Calculated properties

Q: What does r2SCAN+U give for FeSm₃O₆ (Cmc2₁) (remark: 4f levels left out)?
A: The calculated least direct gap is 3.50 eV.

Q: What does r2SCAN+U give for CoPO₄ (cobalt(III) phosphate) (I4̄)?
A: The calculated least direct gap is 1.79 eV.

Q: What does r2SCAN meta-GGA give for SnCuLa₃S₇ (P6₃)?
A: The calculated least direct gap is 2.11 eV.

Q: What does r2SCANh give for Na₄SnS₄ (sodium tetrathiostannate) (P4̄2₁c)?
A: The calculated least direct gap is 3.28 eV, the calculated band gap with spin-orbit coupling is 3.28 eV, the density is 2.65 g/cm³ and the energy above competing phases is -33 meV/atom.
Experimentally, it has a density of 2.64 g/cm³ (tetragonal). Experimentally, Na4SnS4 (tetragonal, second modification) has a band gap of 3.25 eV.